DFT results

At the r2SCAN+rVV10 level, Ag3F2 [Im-3m] shows a volume per atom of 16.3 Å^3/atom.

According to r²SCAN, TiNi5Pt5ZnAl8 [I-4] has a volume per atom of 13.3 Å^3/atom.

At the r²SCAN level, TaNb38O40 [P1] shows a volume per atom of 12.4 Å^3/atom.

At the r2SCAN+U level, Ni7Ga2O10 [P1] shows a volume per atom of 9.5 Å^3/atom.

At the r²SCAN level, Mo2Ge2C [P63/mmc] shows a volume per atom of 14.7 Å^3/atom.

At the r2SCAN+rVV10 level, ordered SnTe0.25Se0.75 [Cmc21] shows a volume per atom of 28.7 Å^3/atom.

According to HSEsol, Ba24In15AsP32 [P1] has a volume per atom of 29.2 Å^3/atom.

According to r²SCAN, BiSc3Ge6Te12 [P-1] has a volume per atom of 30.1 Å^3/atom.